Simulation summary

rVV10 gives Ba2CuF6 (I4/mmm) a density of states within about 0.2 eV of the Fermi level of 0.095 states/eV per atom, a spin polarisation near the Fermi level of -99.53 % and a largest spin moment on one atom of 0.715 μB.